First-principles data

When Bi on Se's site in MgZnSe2 in P-4m2 (an ordered alloy) is calculated with DD-RSH-CAM, the distance from the Bi atom to its nearest neighbour, Zn (charge -1) is 2.57 Å and the displacement of the Bi atom from the lattice site (charge -1) is 0.09 Å. When the band of the Si-O stretch of OH bonded to Si (mixed with the bend of OH bonded to Si; the lower in wavenumber of 2 such; 2 modes per cell) at the reacting site after the step O-H* + SiMe3(OEt) → O-SiMe2(OEt)* + CH4 on low-cristobalite SiO2(101) (single-silanol coverage: 4.9 nm⁻²) (slab model with a cell area of 1.6 nm²) is calculated with PBEsol (remark: such values missed their lab check in r2SCAN+rVV10; the product may have lower forms), the harmonic wavenumber (intensity-weighted mean) is 912 cm-1. When Be(Zn) in Zn4SeS3 in P-43m (alloy with ordered site occupancies, growth conditions best suited to forming the defect, μ_Be − μ_Be(elemental) = -0.47 eV, μ_Zn − μ_Zn(elemental) = 0 eV) is calculated with r2SCAN with HSE06 band edges (remark: not checked against measurements), the formation energy with Fermi level at valence band top (charge +2) is 1.13 eV, the formation energy with Fermi level at valence band top (charge 0) is 0.27 eV and the formation energy with Fermi level in mid gap is 0.27 eV. We ran rev-vdW-DF2 on the dissociation of adsorbed SiF3CH3 into adsorbed SiF2CH3 and F on Pt(111) and found that its Si-F distance in the transition state (breaking bond) is 2.08 Å, its magnitude of the transition state's imaginary frequency (rigid slab) is 110 cm-1, its net Bader charge on the adsorbate in the transition state is -0.07 e and its zero-point correction to the forward barrier is -0.04 eV. When zb-Al0.67Sc0.33N:Ca,Si with Ca on 2.08% and Si on 2.08% of cation sites (0 GPa, Al30Sc16SiCaN48 quasirandom supercell, single configuration) is calculated with HSE06 on r2SCAN+rVV10 geometries (remark: not checked against measurements), the energy relative to the wurtzite phase is 113.1 meV per formula unit. When the reaction SiHCl3* → SiCl3* + H* on Si-terminated tetragonal MoSi2(112) precovered with 1.8 C6H6 per nm² (periodic surface cell of 1.65 square nanometres) is calculated with r2SCAN+rVV10//rev-vdW-DF2 (remark: the same calculation in rev-vdW-DF2 missed its lab check on clean surfaces' barriers; only an estimate, as no saddle converged), the activation barrier from the adsorbed reactant is 0.58 eV. When the reaction F* + H* → HF(g) (recombinative desorption) at facing atoms of two dimer rows (Ge-F and Sn-H) on otherwise H-saturated Ge(001)(2×1) (2.56 nm² simulation cell) is calculated with HSE06-D3(BJ)//r2SCAN+rVV10 (remark: r2SCAN+rVV10 missed its lab check on barriers; a state with two lone dangling bonds may have a lower, spin-polarized form), the activation barrier is 1.92 eV, the reverse barrier (from the adsorbed products) is 0.61 eV and the overall barrier (largest rise from any state to a later one, desorption included) is 1.92 eV. When the reaction SiCl4 → SiCl3* + Cl* (dissociative adsorption) on bare α-Al2O3(0001) (1.37 nm² cell) is calculated with transition-state theory on HSE06-D3(BJ)//r2SCAN+rVV10 (remark: r2SCAN+rVV10 missed its lab check on barriers), the log10 of the rate constant of crossing the barrier in s⁻¹ (from the adsorbed state, 300 °C) is 5.5 and the log10 of the rate constant of crossing the barrier in s⁻¹ (from the adsorbed state, 400 °C) is 6.5. When an O atom (bonded to 1 In, 1 Ga and 1 Zn; 3.64 Å from the defect) at an O vacancy (charge +2; the missing O was bonded to 2 In and 2 Zn; nearest metals Zn at 2.1 Å, In at 2.2 Å, In at 2.3 Å, Zn at 2.5 Å and Ga at 2.7 Å) in a-InGaZnO4 obtained at a quenching rate of 3 K ps⁻¹ is calculated with r2SCAN (remark: such values missed their lab check; a learned potential made the glass; includes a lasting rearrangement of the glass), the quadrupole coupling C_Q of ¹⁷O is 3.68 MHz and the field-gradient asymmetry η is 0.33. When diffusion of the pair of substitutional S and a vacancy on Si sites along the (103)[010] symmetric tilt grain boundary in C11b WSi2 is calculated with r2SCAN (remark: not checked against measurements), the migration barrier (along [010]) is 1.95 eV, the migration barrier (along [-301]) is 2.47 eV, the migration barrier in the easiest direction minus the bulk's is 0.67 eV and the migration barrier in the easiest direction minus the bulk's, plus the segregation energy is -0.56 eV. When the etch step (*Ge)(*GeF)GeF2 + HCl(g) → (*Ge)GeClF2 + *GeHF (HCl breaking the Ge-Ge chain bond; once the site has reacted with 1 F2) on Ge(110):F (1 F per top Ge) (lateral cell size: 1.36 nm²) is calculated with HSE06-D3(BJ)//r2SCAN+rVV10 (remark: r2SCAN+rVV10 missed its lab check on barriers), the activation barrier (from the adsorbed state) is 1.55 eV, the transition-state energy (relative to the separated reactants) is 1.22 eV and the reverse barrier is 1.43 eV. When the Li(Al)-S(N) complex in aluminum nitride (AlN) (charge +1, spin 1, about Cs symmetry, nucleus: N with 3 Al at 1.89 to 1.93 Å and 1 Li at 2.10 Å, with the most spin, mean of 2 alike) is calculated with HSE06, the principal ¹⁴N hyperfine value (smallest in size) is -6.45 MHz, the principal ¹⁴N hyperfine value (middle in size) is -6.75 MHz, the principal ¹⁴N hyperfine value (largest in size) is 46.8 MHz and the core-polarization part of the isotropic ¹⁴N hyperfine coupling is -17.6 MHz. When a regular Hf-O bond near the interface of amorphous HfO2 on monolayer WSe2 (2.4 Å into the amorphous HfO2 from interface 1, total charge 0, reaction: Hf-O + HF → Hf-F + H-O) is calculated with r2SCAN+rVV10 (remark: one path at one site in one model; not checked against measurements), the forward barrier is 1.07 eV, the reverse barrier is 1.41 eV and the reaction energy (final less initial state) is -0.35 eV. When the H3PO4-assisted hydrolysis of the Si–N bond of SiF2-NH in the SiF2NH(SiH2NH)3 ring (a silicon nitride cluster model) in aqueous solution (3 added explicit waters, c(etchant) = 1 mol/L, along the associative path) is calculated with r2SCAN-D4/SMD//B3LYP-D4 (remark: this method missed its lab check; the change with temperature is unreliable; ωB97M-V's Si-N barriers are far below those from measured etch rates), the log10 of the Eyring rate per bond in s⁻¹ (80 °C, 1 mol/L of etchant) is 1.6 and the log10 of the Eyring rate per bond in s⁻¹ (160 °C, 1 mol/L of etchant) is 3.7. We ran r2SCAN+rVV10 on a surface Si atom (bonded to 3 N, and to O of the adsorbate; 0.3 Å above the adsorbate-free surface's top heavy atom; one of 2 alike) beside reacted acetylacetone (enol) (split into C5H7O2 (on Si) and H (on N)) on pristine (10-10) facet of β-phase Si3N4 (adsorption density 0.76 nm⁻²) (remark: other products may be lower) and found that its shortest bond length Si-N is 1.67 Å, its longest bond length Si-N is 1.72 Å and its bond length Si-O (to the adsorbate) is 1.71 Å. We ran r2SCAN on the Cd(In)-H(i) complex in indium phosphide (InP) (charge 0, atom: Cd with 1 H at 2.14 Å and 3 P at 2.48 Å, part of the defect) and found that its Bader charge of Cd (ground state) is 0.57 e. When Re on Zr's site in amorphous ZrB2 (mean over sites) is calculated with RPBE on r2SCAN geometries (remark: not checked against measurements; a learned potential made the glass; the electronic state varies in some hops; sites were chosen for an easy hop of the host's atom), the barrier to hop into a neighbouring Zr vacancy is 2.36 eV and the activation energy of the vacancy hop relative to Zr's own (barrier difference less binding) is 0.92 eV. We ran r2SCAN molecular dynamics on one impact of a neutral 15 eV Ar atom on pristine (100)-oriented Si0.5Ge0.5 surface with p(2×2)-ordered asymmetric dimers (incident along the normal, aimed at a point 0.1 Å from the middle of the widest gap between the top atoms, on a line that passes 0.51 Å from Ge 2.9 Å below the top and 1.52 Å from Ge 4.3 Å below the top, slab at 0 K, at maximum force on the projectile) (remark: one trajectory, not a mean) and found that its force on the projectile is 15.0 eV/Å, its distance from the projectile to the nearest Ge atom is 1.90 Å, its depth of the projectile (below the host's highest atom, negative above it) is 1.28 Å and its kinetic energy of the projectile is 2.50 eV. When the reaction Ir(cod)(Cp)* → Ir(cyclo[CCH2CH2CHCHCH2CH2CH])(Cp)* + H* on Ir(211) precovered with 5.5 H per nm² (1.82 nm² cell, cod: 1,5-cyclooctadiene) is calculated with harmonic transition-state theory on optB88-vdW//rev-vdW-DF2 (remark: the same calculation in rev-vdW-DF2 missed its lab check on clean surfaces' barriers; an adsorbate's ring lies on the surface, and has nearly left its metal; the barrier may be far too high, as the path may not begin at the reactant's lowest pose; may be too fast, as any rise to the separated fragments isn't counted), the log10 of the forward rate constant in s⁻¹ (200 °C) is 7.6, the log10 of the forward rate constant in s⁻¹ (300 °C) is 8.5 and the log10 of the forward rate constant in s⁻¹ (400 °C) is 9.1. When a Si dangling bond (backed by two O and one Si) with Al in place of the Si near the interface of SiO2 on Si(001) (model 2) (0.9 Å into the a-SiO2 from interface 1) is calculated with TASK (remark: one site in one model; shallow levels aren't counted; the defect moves or rebonds away from this site; the carrier is trapped on other atoms nearby), the stable charge with the Fermi level at the VBM of Si is 0.00 e and the stable charge with the Fermi level at the CBM of Si is -1 e. We ran PBEsol ΔSCF on r2SCAN+rVV10 geometries on a C atom (bonded to 3 H and C; one of 12 alike) of intact adsorbed Hf(OtBu)4 on clean Ru(0001) surface (adsorption density 0.63 nm⁻²) (remark: its lab check passed, but had no case like this) and found that its core-level C 1s binding energy (from the Fermi level, calibrated to one measured line) is 284.33 eV. We ran r2SCAN+rVV10 on the ligand transfer O* + WOF4 → O-WOF3* + F*, which hands F to a top Zn atom (originally bonded to 3 O) on adsorbate-free wurtzite ZnO(10-10) (in-plane supercell area: 1.34 nm2) and found that its Bader charge of the reacting Zn atom at the transition state is 1.32 e, its Bader charge of the reacting O atom at the transition state is -1.16 e, its Bader charge of the reacting W atom at the transition state is 3.14 e and its Bader charge of the reacting F atom at the transition state is -0.76 e. We ran HSE06 on a vanadium atom occupying an Al lattice site in GaAl7N8 in Cm (chemically ordered alloy, 4b site, 4 N neighbors, mean bond length 1.89 Å) and found that its distance from the V atom to its nearest neighbour, N (charge +2) is 1.80 Å, its displacement of the V atom from the lattice site (charge +2) is 0.01 Å, its distance from the V atom to its nearest neighbour, N (charge +1) is 1.87 Å, its displacement of the V atom from the lattice site (charge +1) is 0.04 Å, its distance from the V atom to its nearest neighbour, N (charge 0) is 1.95 Å and its displacement of the V atom from the lattice site (charge 0) is 0.05 Å. When the ligand-exchange pathway from Ti(CH3)2Br2 + Al(CH3)3 to Ti(CH3)3Br + Al(CH3)2Br in the gas phase is calculated with r2SCAN-D4//ωB97X-D3(BJ) (remark: not checked against measurements), the reaction enthalpy at 298 K is 22.1 kJ/mol.